crystal & space group & method & Hill shear modulus [GPa] & VRH-averaged elastic modulus E [GPa] & elastic constant C$_{11}$ [GPa] & elastic constant C$_{12}$ [GPa] & elastic constant C$_{13}$ [GPa] & elastic constant C$_{33}$ [GPa] \\
\hline
WMoSe4 & P-6m2 & LDA+SOC & 41.54 & 99.19 & 202.8 & 42.20 & 12.87 & 52.56 \\